First-principles data

Task: estimate the GGA-PBEsol result for the (010) surface of AgCd2GaSe4 (silver cadmium gallium selenide) [Cm] (6.3 Å film).
Answer: ionisation energy 5.35 eV

Task: estimate the GGA-PBEsol result for Co2Ni5Pt3Cu6 intermetallic [P1].
Answer: electronic density of states near the Fermi level (within about 0.4 eV) 1.062 states/eV per atom, degree of spin polarisation around E_F -44.96 %, max. atomic spin moment m_s 1.704 Bohr magnetons and mixing energy relative to CoNi4Cu3 and CoPt4Cu3 in the Cm structure -17.30 meV per atom

Task: estimate the MACE-MPA-0 (machine-learned potential) result for V8Au intermetallic [I4/mmm].
Answer: lowest q = 0 optical phonon frequency ν_opt (minus sign if imaginary) 92.56 cm^-1

Q: What does MACE-MPA-0 (machine-learned potential) give for TiNiAl2 [Cmcm]?
A: The lowest q = 0 optical phonon frequency ν_opt (minus sign if imaginary) is 111.5 cm^-1.

Q: What does PET-OMAD-S (machine-learned potential) give for Sn3Ge2Si [Cm]?
A: The Debye temperature (elastic) is 240.6 K.

Task: estimate the SCAN0 result for In7GaP8 (indium gallium phosphide) [Cm].
Answer: theoretical largest E_g near the Fermi energy 2.238 eV and theoretical HOMO-LUMO energy gap ΔE_HL 2.238 eV

Q: What does HSE06 hybrid DFT give for a (100)-oriented slab of Tl2HSBr (about 12 Å thick (on the ordered crystal's own axes), with In for the outermost Tl)?
A: The ionisation energy is 5.15 eV.

Task: estimate the optB88-vdW result for a neutral Sn vacancy (site 1 of 3) in AuCu2Sn3 intermetallic [P-3m1] (36-atom cell, from the pure elements) (remark: doubtful: it includes the strain energy of another functional's geometry).
Answer: defect formation energy 1.55 eV